| compound | case | functional | remark | result |
|---|---|---|---|---|
| BH<sub>3</sub> on NH-terminated TiN(111), with 1 ML NH in the next-layer N sites | 1.08 intact molecules per nm² | rev-vdW-DF2 | an idealized termination; a bond of the surface opens | shortest bond from adsorbate B to surface N 1.56 Å |
| BF<sub>3</sub> on β-Si<sub>3</sub>N<sub>4</sub>(0001) with surface coverages of 6.0 NH<sub>2</sub>/nm² and 6.0 NH/nm² | 0.67 intact molecules per nm² | r²SCAN+rVV10 | - | shortest bond from adsorbate B to surface N 1.62 Å; length of the shortest N-H···F H-bond, measured from the surface H atom to the acceptor 2.11 Å; largest change in B-F bond length on adsorption 0.080 Å |